DFT results

compound	space group	method	AFQMC correction to E$_{coh}$ [eV per atom]
Al2CS	P-3m1	AFQMC on cohesion (against r2SCAN)	0.04